Computed values

According to PET-MAD-S 1.6 (machine-learned potential), KRbAgRhF₆ (F4̄3m) has a formation energy of -2.3 eV per atom.
At the PBEsol level, BaHfF₆ (R3̄m) shows a static dielectric constant of 15.
At the PBEsol level, ordered Na₀.₅Li₀.₅Br (P4/mmm) shows a volume of 23 Å³ per atom.
According to PBEsol, Ba2Sc2Ag2SeS5 (Cm) (remark: doubtful) has a mean electronic relative permittivity of 8.278 and a long-wavelength refractive index (mean over directions) of 2.877.
At the r2SCAN+SOC level, MgSc₃Pt₂ (P4/mmm) shows a density of states within about 0.2 eV of the Fermi level of 0.591 states/eV per atom.
According to HSE06+D3(BJ), NbS₂ (R3̄m) has a volume of 18 Å³ per atom.
At the r2SCAN level, MoAs2 (C2/m) (+4.5% uniaxial strain along [001]) shows a lowest optical phonon at the zone centre (negative if imaginary) of 129.7 cm⁻¹.
According to HSE06, Ag₂CdSiS₄ (Pmn2₁) (-0.8% biaxial strain in the (010) plane) has a volume of 22 Å³ per atom.
At the HSE06 level, BaCu₂S₂ (I4₁/amd) shows a calculated smallest direct gap of 2.784 eV. Experiment gives BaCu2S2 (α, Pnma) a band gap of 2.3 eV.
According to HLE17, bcc Mo has a calculated band gap of 0.0 eV. Measurements on it find a band gap of 0 eV (a metal, no gap).
At the PET-OMat-S (machine-learned potential) level, MgCd3S4 (P-43m) (-2.4% biaxial strain in the (001) plane) shows a volume of 25 Å³ per atom.
According to r2SCAN, 3R-ScCuO₂ (+1% biaxial strain in the (11-20) plane) (remark: without LO-TO splitting) has a highest zone-center phonon frequency of 682 cm⁻¹.